Simulation summary

amorphous C70Si24H6 at 2.014 g/cm³ was studied in r²SCAN+rVV10 (remark: a learned potential made the glass), where its 300 K min. thermal conductivity (Cahill-Pohl) equals 1.5 W m-1 K-1, its high-temperature amorphous limit of thermal conductivity (Cahill–Pohl) equals 2.1 W m-1 K-1, its longitudinal sound velocity equals 9.41 km/s and its shear sound velocity equals 5.53 km/s. Nb₀.₄₅Hf₀.₄₄Ta₀.₁₁O₂.₂₈ glass was studied in r²SCAN+rVV10 (remark: a learned potential made the glass), where its 300 K min. thermal conductivity (Cahill-Pohl) equals 0.86 W m-1 K-1, its high-temperature amorphous limit of thermal conductivity (Cahill–Pohl) equals 0.94 W m-1 K-1, its longitudinal sound velocity equals 4.54 km/s and its shear sound velocity equals 2.41 km/s. Within r²SCAN+rVV10, Ge₀.₂₁Te₀.₅Se₀.₂₉ glass (remark: a learned potential made the glass; its conductivities tend to be high) is found to have a 300 K min. thermal conductivity (Cahill-Pohl) of 0.23 W m-1 K-1, a high-temperature amorphous limit of thermal conductivity (Cahill–Pohl) of 0.23 W m-1 K-1, a longitudinal sound velocity of 2.13 km/s and a shear sound velocity of 1.13 km/s. Bi₀.₅₆Ta₀.₄₄O₁.₉₄ glass was studied in r²SCAN+rVV10 (remark: a learned potential made the glass), where its 300 K min. thermal conductivity (Cahill-Pohl) equals 0.59 W m-1 K-1, its high-temperature amorphous limit of thermal conductivity (Cahill–Pohl) equals 0.62 W m-1 K-1, its longitudinal sound velocity equals 3.32 km/s and its shear sound velocity equals 1.80 km/s. Within r²SCAN+rVV10, C-Si-B glass (32 at.% Si and 10 at.% B, balance C, ρ = 2.629 g/cm³) (remark: a learned potential made the glass) is found to have a 300 K min. thermal conductivity (Cahill-Pohl) of 1.6 W m-1 K-1, a high-temperature amorphous limit of thermal conductivity (Cahill–Pohl) of 2.7 W m-1 K-1, a longitudinal sound velocity of 10.6 km/s and a shear sound velocity of 6.46 km/s. Within r²SCAN+rVV10, amorphous Al78Si17Sr5 oxide (remark: a learned potential made the glass) is found to have a 300 K min. thermal conductivity (Cahill-Pohl) of 1.3 W m-1 K-1, a high-temperature amorphous limit of thermal conductivity (Cahill–Pohl) of 1.7 W m-1 K-1, a longitudinal sound velocity of 7.35 km/s and a shear sound velocity of 4.07 km/s. Pb₀.₄₆Bi₀.₃₉W₀.₁₅O₁.₄₉ glass was studied in r²SCAN+rVV10 (remark: a learned potential made the glass), where its 300 K min. thermal conductivity (Cahill-Pohl) equals 0.38 W m-1 K-1, its high-temperature amorphous limit of thermal conductivity (Cahill–Pohl) equals 0.39 W m-1 K-1, its longitudinal sound velocity equals 2.35 km/s and its shear sound velocity equals 1.25 km/s.